monoclinic W3S4Se2 (Cm, #8) by MACE-MPA-0+D3(BJ) (machine-learned potential) → cell volume per atom 18 Å3/atom